Calculations on Ag2SnCl6 in R-3 with strained cells' levels (r²SCAN, without spin-orbit coupling) yield a deformation potential constant for holes of 2.0 eV.
Calculations on As2Te2S in R-3m with strained cells' levels (r²SCAN, without spin-orbit coupling) yield a deformation potential constant for holes of 2.6 eV.
Calculations on CdAlSbS in R3m with strained cells' levels (r²SCAN, without spin-orbit coupling) yield a deformation potential constant for holes of 3.5 eV.
Calculations on Bi2Sb2Te3Se3 in R3m with strained cells' levels (r²SCAN, without spin-orbit coupling) yield a deformation potential constant for holes of 5.3 eV.
With strained cells' levels (r²SCAN, without spin-orbit coupling), we obtain for Zn3SeS2 in Cc (temperature: 900, bands: hse06, carriers: holes, doping: 19) a deformation potential constant for holes of 1.9 eV.
With strained cells' levels (r²SCAN, without spin-orbit coupling), we obtain for Ga2SiS in I-42d (temperature: 900, bands: hse06, carriers: holes, doping: 19) a deformation potential constant for holes of 1.2 eV.
With strained cells' levels (r²SCAN, without spin-orbit coupling), we obtain for AgIn5Te8 in P-42m a deformation potential constant for holes of 2.0 eV.
With strained cells' levels (r²SCAN, without spin-orbit coupling), we obtain for chalcopyrite silver selenogallate in I-42d a deformation potential constant for holes of 2.6 eV.
With strained cells' levels (r²SCAN, without spin-orbit coupling), we obtain for CuGaGeTe4 in I-4 a deformation potential constant for holes of 2.3 eV.
With strained cells' levels (r²SCAN, without spin-orbit coupling), we obtain for Sr4SnN4 in P-1 a deformation potential constant for holes of 1.8 eV.
Calculations on BaCdSe2 in Pnma with strained cells' levels (r²SCAN, without spin-orbit coupling) yield a deformation potential constant for holes of 3.5 eV.
Calculations on Sr3Ge2O7 in I4/mmm with strained cells' levels (r²SCAN, without spin-orbit coupling) yield a deformation potential constant for holes of 1.9 eV.
Calculations on Bi3AlS6 in Cmc21 with strained cells' levels (r²SCAN, without spin-orbit coupling) yield a deformation potential constant for holes of 1.8 eV.
With strained cells' levels (r²SCAN, without spin-orbit coupling), we obtain for B1 magnesium monosulfide a deformation potential constant for holes of 1.4 eV.
Calculations on pyrite-type CdSe2 in Pa-3 with strained cells' levels (r²SCAN, without spin-orbit coupling) yield a deformation potential constant for holes of 2.5 eV.
With strained cells' levels (r²SCAN, without spin-orbit coupling), we obtain for AgZn3GaS5 in P1 a deformation potential constant for holes of 2.0 eV.
With strained cells' levels (r²SCAN, without spin-orbit coupling), we obtain for Bi2OSe2 in P4/nmm a deformation potential constant for holes of 2.9 eV.
With strained cells' levels (r²SCAN, without spin-orbit coupling), we obtain for CuZn2GaTe4 in I-42m a deformation potential constant for holes of 2.0 eV.
With strained cells' levels (r²SCAN, without spin-orbit coupling), we obtain for InSbS3 in Pnma a deformation potential constant for holes of 1.9 eV.